First-principles data

ilmenite nickel titanate (space group No. 148), geometry from r2SCAN plus rVV10 nonlocal correlation | HSE (remark: on the structure from r²SCAN+rVV10) | electronic permittivity: 5.19
Li2MoO4 (space group R-3) | PBE0 | electronic permittivity: 2.66
cubic Sr<sub>2</sub>AlNbO<sub>6</sub> (strontium aluminum niobate) (space group No. 225) | HSE06+D3 | electronic permittivity: 4.03
orthorhombic SrGa<sub>2</sub>S<sub>4</sub> (strontium thiogallate) (space group No. 70) | r2SCANh | electronic permittivity: 4.66